formula  symmetry  case  theory  remark  result
S-decorated O vacancy near the interface of amorphous HfO2 on amorphous In2O3  -  5.4 Å into the amorphous HfO2 from interface 1  DFT-HSE06  one site in one model; a metastable level; includes a wider rearrangement of the stack; an unsure charge correction; this method missed its lab check  transition level above valence band of amorphous In2O3 (+3/+2) 1.26 eV
third transition state in the aqueous cleavage of the B-N bond of B(NH2)(OH)-NHB(NH2)2 (a cluster model of boron nitride) by H3PO4  -  3 further explicit waters, etchant at 1 mol/L, associative path; at this point: B-N breaks  ωB97M-V/SMD//B3LYP-D4  -  B-N Wiberg bond order (bond to the leaving group) 0.13; intrinsic atomic orbital charge on the central B 0.91 e; intrinsic atomic orbital charge on the leaving N -0.81 e
hydroxylated (0001) surface of α-Al2O3 at a bridging OH coverage of 15.3 nm⁻²  -  band of the antisymmetric deformation of CH3 bonded to Al (4 modes per cell) at the reacting site after the step O-SiMe3* + AlMe3 → O-AlMe2* + SiMe4 (earlier: SiMe3(NMe2) binds at O-H and loses NMe2 as HNMe2), 1.4 nm² cell  DFT-PBEsol  not checked against measurements; the product may have lower forms  infrared intensity (per cell, field normal to the surface) 5.8 km/mol
SiH3SiH2 on the (321) surface of molybdenum precovered with 6.3 iodine atoms per nm²  -  1.11 nm² cell  rev-vdW-DF2  this method missed its lab check on clean surfaces; the layer rearranges into a higher form than its reference, and a lower one may exist; an adsorbate has partly split  formation energy (against SiH4(g) and H2(g)) -1.76 eV
rhombohedral NbLiO3  #161  LiNbO3-type structure, in hydrostatic tension  DFT-r2SCAN  past the first instability in r2SCAN  hydrostatic tensile stress (at 4% mean linear strain) 8.78 GPa
otherwise H-covered AlN(0001)  -  reaction N2H4(g) + C2H5* → N2H3* + C2H6(g) (exchange with a surface group; the molecule's H atom bonds to the surface group's C atom, and the rest of the molecule stays on the surface) at a surface Al atom, H on three top atoms in four, a neighbouring Al bears H, 1.00 nm² cell  r2SCAN+rVV10  its k-points omit Γ, so the gap may be too wide; the surface rearranged as it relaxed  highest occupied level of the slab (before the step, relative to vacuum) -7.32 eV; lowest unoccupied level of the slab (before the step, relative to vacuum) -3.37 eV; highest occupied level of the slab (after the step, with any gaseous product gone, relative to vacuum) -6.50 eV
InF3(01-12)  -  reaction In* + 3 F* + DME(g) → In vacancy + InF3(DME)(g) (DME = 1,2-dimethoxyethane) at a top In atom (originally bonded to 6 F), 1.17 nm² cell  ωB97M-V//r2SCAN+rVV10  not checked against measurements  overall reaction energy per atom removed 3.14 eV
beta-Ga2O3  C2/m  S on O's site next to a vacancy of Ga, charge 0, spin 1/2, on the Ga site with 4 O at a mean 1.84 Å and the O site with 3 Ga at a mean 1.87 Å, about C1 symmetry, nucleus: S with 1 O at 1.60 Å and 1 Ga at 2.30 Å, part of the defect and with the most spin  DFT-HSE06  a lower, rearranged state exists; the isotropic part lacks core polarization  isotropic ³³S hyperfine coupling a 120 MHz; axial ³³S hyperfine coupling b (A∥ = a + 2b) 62.5 MHz